orthorhombic Y₄PdGe₈ (Pmm2, no. 25), at 5 gigapascals; GGA-PBEsol; a: 3.901 Å; b lattice parameter: 3.984 Å; c: 15.91 Å; density ρ: 7.006 g cm⁻³; ⟨d_NN⟩: 2.658 Å; mean first-shell distance at the Y site: 3.042 Å